formula; symmetry; system; method; remark; result
SiBrI3* ⟶ SiI3* + Br* on the Si-terminated ZrSi2(021) surface (c < a < b); -; -; rev-vdW-DF2; "this method missed its lab check; an adsorbed state has a lower form, perhaps behind a barrier; the surface itself rearranges; only an estimate, as no saddle converged"; forward barrier E_a,fwd, referenced to the adsorbed reactant 0.04 eV
rutile TiO2; P42/mnm; Ni on Ti's site, charge +2, spin 1, about Cs symmetry, nucleus: Ni with 6 O at 1.85 to 1.87 Å, part of the defect, 1.86 Å from the atom with the most spin; PBEsol on HSE06 geometries; "transition-metal guests' couplings missed their lab check; a lower, rearranged state exists; the ground state is unsure; not a gapped ground state in this method; much of the isotropic part may be the PAW potential's error; the orbital term is left out, and may be large"; Fermi contact term for ⁶¹Ni 14.3 MHz
OH-terminated α-cristobalite SiO2(101) bearing 4.9 single Si–OH groups per square nanometer; -; "C atom (in C3H10HfNO2; bonded to 3 H and N) of the adsorbed product of the step O-Hf(NEtMe)2(OH)* + H2O → O-Hf(NEtMe)(OH)2* + HNEtMe (earlier: Hf(NEtMe)4 binds at O-H and loses NEtMe as HNEtMe, then H2O replaces the grafted group's NEtMe with OH, releasing HNEtMe), adsorbed at an areal density of 0.61/nm²"; PBEsol ΔSCF on r2SCAN+rVV10 geometries; "not checked against measurements; the product may have lower forms"; carbon 1s core-electron binding-energy shift relative to C bonded to 3 H and N in gaseous Hf(NEtMe)4, averaged over 4 such atoms 0.46 eV
gaseous Ru(PhEt)(chd); -; name: (1,3-cyclohexadiene)(ethylbenzene)ruthenium; G0W0@ωB97X-D3(BJ)//ωB97X-D3(BJ); not checked against measurements; "ionisation energy of occupied level 1, counted from the highest, degenerate levels grouped 6.8 eV; ionisation energy of occupied level 2, counted from the highest, degenerate levels grouped 7.0 eV; ionisation energy of occupied level 3, counted from the highest, degenerate levels grouped 7.6 eV; ionisation energy of occupied level 4, counted from the highest, degenerate levels grouped 7.7 eV; ionisation energy of occupied level 5, counted from the highest, degenerate levels grouped 8.2 eV; ionisation energy of occupied level 6, counted from the highest, degenerate levels grouped 10.2 eV"
the aqueous cleavage of the Si-Si bond of SiH2F-SiH3 (a cluster model of silicon) by OH⁻ with N(CH3)4⁺; -; 3 further explicit waters, etchant at 1 mol/L, its parts already together, associative path; ωB97M-V/C-PCM//B3LYP-D4; this method missed its lab check; "Gibbs free energy of the reactant complex relative to the separated reactants at 25 °C 31.7 kJ/mol; ΔG of the adduct intermediate with respect to the separate reactants at 25 °C -32.7 kJ/mol; free energy of the second transition state (Si–Si bond breaking with hydrogen transfer) with respect to the isolated reactants at 25 °C -12.0 kJ/mol; Gibbs free energy change from the separated reactants to the product complex at 25 °C -138.8 kJ/mol"
amorphous In-Ga-Zn oxide (In:Ga:Zn = 2:1:2); -; "In atom (bonded to 5 O; 3.91 Å from the defect) at interstitial H (charge -1; as H on metal; nearest metals Zn at 1.7 Å, Zn at 1.7 Å, In at 3.2 Å, In at 3.2 Å and Zn at 3.5 Å)"; DFT-r2SCAN; "not checked against measurements; a learned potential made the glass; usually not the lowest form at this charge; without the cell's charged background, about 0.2 eV higher per unit of positive charge; with the core hole its sign may differ"; "initial-state ΔBE(In 1s) vs. the In mean in the defect-free film 0.25 eV; In 1s binding energy shift in the initial-state approximation, relative to the same atom without the defect 0.01 eV"
near-interfacial C_i defect in the Al2O3-on-4H-SiC(0001) structure; -; 3.1 Å into the amorphous Al2O3 from interface 1, the Si face, (0001), of 4H-SiC against Al2O3, bonded to 1 Al + 2 O at charge +2, bonded to 4 Al at charge -4, Fermi level at the VBM of 4H-SiC, against graphite; DFT-HSE06; "one site in one model; includes a wider rearrangement of the stack; the defect moves or rebonds away from this site; not converged with the cell's size; its depth differs with its charge; not checked against measurements"; E_f (q = -4) 11.37 eV
AlAs; F-43m; Fe on Al's site at the Al core of the 30° Shockley partial, Burgers vector 1/6⟨112⟩, line along ⟨110⟩, glide plane (111), core structure: glide set, with its core atoms paired along the line, one defect per 16.1 Å of line; HSE06 on r2SCAN geometries; "the same calculation in r2SCAN missed its lab check in Si; includes the potential of a charged line, which depends on the cell"; "segregation energy from the bulk (charge state -1) to the dislocation core (charge state +1), Fermi level at mid-gap, sign chosen so that positive means attraction 0.56 eV; dislocation binding energy of the defect with charge -1, positive if attractive 0.12 eV"